First-principles data

monoclinic As<sub>2</sub>Se<sub>3</sub> (P2<sub>1</sub>/c, #14), germanium on the selenium site (Ge<sub>Se</sub>), 4e position, CN = 2 (As), average neighbour distance 2.43 Å | DD-RSH-CAM | (0/+2) defect level above the top of the valence band: 0.60 eV | (0/+2) defect level below the bottom of the conduction band: 1.59 eV